DFT results

| compound | case | theory | remark | initial-state O 1s binding-energy shift (relative to its element's mean in the defect-free film) [eV] | initial-state O 1s binding-energy shift (relative to the same atom without the defect) [eV] |
|---|---|---|---|---|---|
| a-InGaZnO4 at a low density of 4.75 g/cm³ | O atom (bonded to 2 In, 1 Ga and 1 Zn; 3.43 Å from the defect) at an O vacancy holding one H (charge -1; as H on metal; the missing O was bonded to 3 In; nearest metals In at 1.6 Å, In at 1.9 Å, In at 2.1 Å, Zn at 3.0 Å and Zn at 3.3 Å) | r2SCAN | not checked against measurements; a learned potential made the glass; it may ionize in a larger cell; metals trap two of the electrons, and in HSE06 such forms are almost never as stable as charge +1; without the cell's charged background, about 0.2 eV higher per unit of positive charge; with the core hole its sign may differ | 0.41 | -0.06 |